We ran DFT (r2SCAN) on Ni3Ge2 (space group No. 62) and found that its rise of the highest Raman-active line for 1% of linear compression is 18.7 cm⁻¹.